Simulation summary

| crystal | method | remark | theoretical insulator bandgap E$_g$ [eV] |
|---|---|---|---|
| amorphous NbYO$_4$/4H-SiC gate stack | dielectric-dependent PBE0 | a learned potential made the glass | 5.455 |
| amorphous Ge$_{0.8}$Ga$_{0.2}$O$_{1.9}$/GaN gate stack | dielectric-dependent PBE0 | a learned potential made the glass | 6.478 |
| amorphous Be$_2$Pr$_2$O$_5$/GaN gate stack | dielectric-dependent PBE0 | a learned potential made the glass; 4f levels left out | 5.930 |
| amorphous Sc$_{0.9}$B$_{0.1}$O$_{1.5}$/4H-SiC gate stack | dielectric-dependent PBE0 | a learned potential made the glass | 6.050 |